Simulation summary

crystal & symmetry & case & functional & remark & CBM effective mass [m₀] \\
\hline
Cs2InH5 & P4/mmm & - & DFT (r2SCAN) & - & 0.42 \\
C6Al2Cl10N2S4 & P-1 & +1% uniaxial strain along [001] & r2SCAN+D3(BJ) & doubtful & 2.20 \\